Simulation summary

Compound, Symmetry, System, Functional, Remark, Result
H-passivated Ge(100)-2×1 surface made up of H–Ge–Ge–H dimers, -, "band of the skeletal bend at N bonded to two C and Ge (mixed with the Ge-N stretch of N bonded to two C and Ge; skeletal bend at Ge bonded to three Ge and N; one mode per cell) at the reacting site after the step Ge-H* + SiMe3(NMe2) → Ge-NMe2* + SiHMe3, A_cell = 1.3 nm²", r2SCAN+rVV10, the product may have lower forms, wave number (harmonic) 358 1/cm; harmonic wavenumber after deuteration (H → D) 312 1/cm
(0001)-oriented β-Si3N4 with 6.0 NH2 and 6.0 NH surface species per nm², -, "band of the N-H stretch of NH bonded to two Si (the lower in wavenumber of 2 such; one mode per cell) at the reacting site after the step N-H* + Hf(OMe)4 → N-Hf(OMe)3* + MeOH, A_cell = 1.5 nm²", GGA-PBEsol, such values missed their lab check in r2SCAN+rVV10; the product may have lower forms, wave number (harmonic) 3363 1/cm
OH-terminated α-cristobalite SiO2(101) with 4.9 single Si-OH groups per nm², -, "band of the antisymmetric N-C stretch of CH3 bonded to N (mixed with the rock of CH3 bonded to N; bend of OH bonded to Si; the lower in wavenumber of 2 such; one mode per cell) at the reacting site after the step O-H* + HfCp(NMe2)3 → O-Hf(C5H5)(NMe2)2* + HNMe2, A_cell = 1.6 nm²", GGA-PBEsol, such values missed their lab check in r2SCAN+rVV10; the product may have lower forms, wave number (harmonic) 1130 1/cm
baddeleyite-type hafnium(IV) oxide, -, "substitutional strontium on the hafnium site next to substitutional silicon on the hafnium site, charge -2, C1 symmetry, local vibrational mode: the highest of 3, mainly a stretch of O-Si", RPBE at r2SCAN's lattice, "its lab check passed, but had no case like this", wave number within the harmonic approximation 966 1/cm
hydroxyl-covered wurtzite-type ZnO(0001) with 5.6 bridged OH groups per nm², -, "band of the symmetric Mo-O stretch of O bonded to Mo and Zn (mixed with the skeletal bend at Zn bonded to four O; one mode per cell) at the reacting site after the step O-H* + MoO2Cl2 → O-MoO2Cl* + HCl, A_cell = 1.1 nm²", GGA-PBEsol, such values missed their lab check in r2SCAN+rVV10; the slab has an unscreened polarization field; the product may have lower forms, wave number (harmonic) 832 1/cm
diamond cubic Si, Fd-3m, "C on Si's site next to interstitial Ni, charge 0, Cs symmetry, local vibrational mode: the 2nd highest of 3 found about its light atoms", r²SCAN, further local modes may be missing, wave number within the harmonic approximation 608 1/cm; harmonic frequency calculated in the 64-atom host supercell with one k-point 579 1/cm; vibrational frequency in the harmonic approximation with the defect's C labelled as ¹³C rather than ¹²C 588 1/cm; harmonic frequency with one ²⁸Si atom 2.00 Å from the defect's C replaced by ³⁰Si 606 1/cm
α-Al2O3, R-3c, "C on Al's site next to C on O's site, charge -3, C1 symmetry, local vibrational mode: the only one, mainly a stretch of C-C", HSE06 at r2SCAN's lattice, "its lab check passed, but had no case like this", wave number within the harmonic approximation 1975 1/cm
4H-carborundum, -, "interstitial hydrogen atom next to a carbon self-interstitial, 4H polytype, charge 0, Cs symmetry, local vibrational mode: the 4th highest of 7, a bend or wag of H across its bond to C", r²SCAN, -, wave number within the harmonic approximation 1170 1/cm; vibrational frequency in the harmonic approximation with the defect's C labelled as ¹³C rather than ¹²C 1166 1/cm